The germanium–manganese anti-site defect pair in CaMn2Ge2 (calcium manganese germanide) in I4/mmm, tetragonal (charge: 0) was studied in r2SCAN meta-GGA, where its energy cost of swapping two nearby atoms equals 2.60 eV.

The cadmium–mercury anti-site defect pair in Hg2CdS3 (mercury cadmium sulfide) in Cc, monoclinic (charge: 0) was studied in r²SCAN+rVV10, where its energy cost of swapping two nearby atoms equals -0.01 eV.

Within r2SCAN meta-GGA, the manganese–palladium anti-site defect pair in Mn2Pd7Au3 intermetallic in Fmmm, orthorhombic (charge: 0) is found to have an energy cost of swapping two nearby atoms of -0.05 eV.

Within r2SCAN meta-GGA, In and Pd on each other's sites in SrPdIn4 in Cmcm (charge: 0) is found to have an energy cost of swapping two nearby atoms of 1.02 eV.

Within r2SCAN meta-GGA, the aluminum–platinum anti-site defect pair in D0c Pt3Al (charge: 0) is found to have an energy cost of swapping two nearby atoms of 1.55 eV.

Mn and Si on each other's sites in Mn2SiO4 in Pnma (charge: 0) was studied in r²SCAN+U, where its energy cost of swapping two nearby atoms equals 3.11 eV.

Within r2SCAN meta-GGA, C and Mo on each other's sites in Mo2C in P-31m (charge: 0) (remark: ends as another defect, in which an exchanged atom lies far from the site that it was given) is found to have an energy cost of swapping two nearby atoms of 8.87 eV.

The germanium–palladium anti-site defect pair in ZrPdGe (zirconium palladium germanide) in Pnma, orthorhombic (charge: 0) was studied in r2SCAN meta-GGA, where its energy cost of swapping two nearby atoms equals 2.95 eV.

Within r²SCAN+U, the bismuth–nickel anti-site defect pair in BiNiO3 (bismuth nickel oxide) in P21/m, monoclinic (charge: 0) is found to have an energy cost of swapping two nearby atoms of 1.67 eV.

In and La on each other's sites in LaInO3 in P63cm (charge: 0) was studied in r2SCAN meta-GGA, where its energy cost of swapping two nearby atoms equals 1.15 eV.

Sn and Ti on each other's sites in ilmenite-type TiSnO3 in R-3 (charge: 0) was studied in r²SCAN+rVV10, where its energy cost of swapping two nearby atoms equals 3.70 eV.

Within r²SCAN+rVV10, the indium–antimony anti-site defect pair in InSbS in C2/m, monoclinic (charge: 0) (remark: ends as another defect, in which an exchanged atom lies far from the site that it was given) is found to have an energy cost of swapping two nearby atoms of 1.58 eV.

Within r2SCAN meta-GGA, the copper–silicon anti-site defect pair in HfCuSi2 (hafnium copper silicide) in P4/nmm, tetragonal (charge: 0) is found to have an energy cost of swapping two nearby atoms of 1.21 eV.

Within r²SCAN+U, the manganese–vanadium anti-site defect pair in Mn2VF6 (manganese vanadium fluoride) in P42/mnm, tetragonal (charge: 0) is found to have an energy cost of swapping two nearby atoms of -0.01 eV.

Within r2SCAN meta-GGA, N and O on each other's sites in Ti3O3N2 in Cmcm (charge: 0) is found to have an energy cost of swapping two nearby atoms of -0.17 eV.

Ca and Nb on each other's sites in CaNb4O11 in P6322 (charge: 0) was studied in r2SCAN meta-GGA, where its energy cost of swapping two nearby atoms equals 2.71 eV.

The cobalt–niobium anti-site defect pair in NbCoP (niobium cobalt phosphide) in Pnma, orthorhombic (charge: 0) was studied in r2SCAN meta-GGA, where its energy cost of swapping two nearby atoms equals 2.90 eV.

Sc and Sn on each other's sites in Sc3SnB in Pm-3m (charge: 0) was studied in r2SCAN meta-GGA, where its energy cost of swapping two nearby atoms equals 5.06 eV.

Within r2SCAN meta-GGA, the boron–ruthenium anti-site defect pair in orthorhombic RuB2 (charge: 0) (remark: ends as another defect, in which an exchanged atom lies far from the site that it was given) is found to have an energy cost of swapping two nearby atoms of 5.33 eV.

Fe and Mn on each other's sites in MnFe6Ge6 in P6/mmm (charge: 0) was studied in r2SCAN meta-GGA, where its energy cost of swapping two nearby atoms equals 0.79 eV.

Within r2SCAN meta-GGA, the iron–iridium anti-site defect pair in FeIr3 intermetallic in Pm-3m, cubic (charge: 0) is found to have an energy cost of swapping two nearby atoms of 0.14 eV.

Within r²SCAN+U, the molybdenum–yttrium anti-site defect pair in YMoO3 (yttrium molybdenum oxide) in Pnma, orthorhombic (charge: 0) is found to have an energy cost of swapping two nearby atoms of 1.57 eV.

Within r2SCAN meta-GGA, the gallium–zinc anti-site defect pair in Mg3ZnGa intermetallic in C2/m, monoclinic (charge: 0) is found to have an energy cost of swapping two nearby atoms of -0.02 eV.

The carbon–silicon anti-site defect pair in 4H-SiC (charge: 0) was studied in r2SCAN meta-GGA, where its energy cost of swapping two nearby atoms equals 5.93 eV.